Calculated properties

Ba8HfTi7O24 (I4mm), (211) surface / r²SCAN+rVV10 (remark: may be polar) / surface energy: 1.60 J/m2
Ca4ZrN4 (P-1) / r²SCAN / lattice thermal conductivity along a at 300 K by the Boltzmann equation in r2SCAN: 7.29 W/(m K) / lattice thermal conductivity along b at 300 K by the Boltzmann equation in r2SCAN: 7.08 W/(m K) / lattice thermal conductivity along c at 300 K by the Boltzmann equation in r2SCAN: 6.87 W/(m K) / free path beyond which half of the heat is carried at 300 K by the Boltzmann equation in r2SCAN: 45.6 nm / mean lattice thermal conductivity with one isotope of each element at 300 K by the Boltzmann equation in r2SCAN: 7.23 W/(m K) / share of the heat-carrying phonons' scattering that is by four-phonon collisions at 300 K by the Boltzmann equation in r2SCAN: 3.2 %
tetragonal CsLa2Ti2NbO10 (P4mm, tetragonal), (001) facet / r²SCAN / surface energy: 0.34 J/m2
triclinic Ag3Cu3P2S8 (P1, triclinic), (01-1) facet / r²SCAN+rVV10 / surface energy: 0.34 J/m2
tetragonal Cd4BeTe5 (I-4, tetragonal) / r²SCAN+rVV10 / density: 5.75 g/cm³ / energy above competing phases: 11 meV/atom / cohesive energy: 2.67 eV/atom
orthorhombic PrRe2Si2 (Imma, orthorhombic) / r²SCAN / formation energy: -0.57 eV/atom
Sc2IrGa (Fm-3m) / r²SCAN / phonon-limited resistivity at 300 K along the best direction in r2SCAN: 28.54 μΩ cm / ratio of the highest to the lowest resistivity by direction in r2SCAN: 1.00 / phonon-limited resistivity at 77 K by Ziman's formula in r2SCAN: 5.79 μΩ cm / rise of the phonon-limited resistivity with temperature at 300 K: 0.349 % per K / Drude lifetime of the electrons at 300 K in r2SCAN: 8.8 fs / plasma energy in r2SCAN: 4.41 eV
cubic Y3Ni4Ga4 (I-43m, cubic) / r²SCAN / bulk modulus: 110 GPa
monoclinic Sb2AsS2 (C2/m, monoclinic) / r²SCAN / electronic permittivity by r2SCAN: 14.55
hexagonal Sc2BiSe (P6_3/mmc, hexagonal) / r²SCAN / volume: 24.0 Å³/atom
monoclinic Sb2As3Se9 (P2_1/c, monoclinic) / HSE06 / calculated least direct gap: 1.83 eV
orthorhombic TiNbB2 (Amm2, orthorhombic) / PBEsol with the coupling to phonons / Sommerfeld coefficient γ: 5.10 mJ/(mol K²)
hexagonal ordered Sc1.5Ga0.5N (P6_3/mmc, hexagonal), element: Ga, at: M / r²SCAN, harmonic / lowest optical phonon at Γ (negative if imaginary) by r2SCAN: 69 cm⁻¹ / highest phonon at Γ without the LO shift by r2SCAN: 563 cm⁻¹ / lowest phonon among the waves that double the cell (negative if imaginary) by r2SCAN: 33 cm⁻¹ / most imaginary phonon (negative, or 0 if there is none) by r2SCAN: 0 cm⁻¹ / top of the phonon spectrum by r2SCAN: 577 cm⁻¹ / mean phonon frequency by r2SCAN: 309 cm⁻¹
Nb2Co (I4/mcm) / r²SCAN / shear modulus: 67 GPa / Young's modulus: 182 GPa
orthorhombic La2Rh3Bi2 (Pmmn, orthorhombic) / r²SCAN+rVV10 / shear modulus: 30 GPa / Young's modulus: 80 GPa
cubic Ag2ZrAl (Fm-3m, cubic) / r²SCAN / calculated band gap: 0.00 eV
orthorhombic Ga2AlN3 (Imm2, orthorhombic) / derived from AMSET without the carriers' screening of phonons (r²SCAN's bands fitted to HSE06's, with spin-orbit coupling), and from the phonons' Boltzmann equation (r²SCAN) / peak figure of merit with holes at 600 K for the lattice scaled from 300 K: 0.0174
trigonal BaCoTeO6 (P312, trigonal) / r²SCAN+U+rVV10 / formation energy: -1.69 eV/atom
Sr3Ga3N5 (P-1) / HSE06 / calculated least direct gap: 2.55 eV / calculated band gap with spin-orbit coupling: 2.55 eV
rhombohedral GaMoF6 (R-3, rhombohedral) / HSE06 / birefringence at 193 nm on HSE06's bands: 0.002 / refractive index at 193 nm on HSE06's bands: 1.63
hexagonal BaSn3 (P6_3/mmc, hexagonal) / PBEsol with the coupling to phonons / Sommerfeld coefficient γ: 6.40 mJ/(mol K²)
rhombohedral MgMnFeTaO6 (R3, rhombohedral) / r²SCAN+U / largest atomic moment: 4.16 μB / magnetisation: 0.00 T / lead of parallel spins over the best other order: -15 meV per magnetic atom
monoclinic Y6Se2S3 (C2/m, monoclinic) / r²SCAN+rVV10 / shear modulus: 43 GPa / Young's modulus: 109 GPa
Zn2Ge2AsP3 (C2) / HSE06 / net magnetic moment: 0.00 μB/atom